Simulation summary

NaCdF₃ [R3c] / DFT (r2SCAN) / bulk modulus B_0: 58 GPa
Gd2LuPd2 [R-3] / DFT (r2SCAN) / bulk modulus B_0: 71 GPa
NbNi₄Ga₃ [Im-3m] / DFT-PBE / bulk modulus B_0: 162 GPa
Cs₂Tl₄Se₃ [C2/m] / r2SCAN+rVV10 / bulk modulus B_0: 15 GPa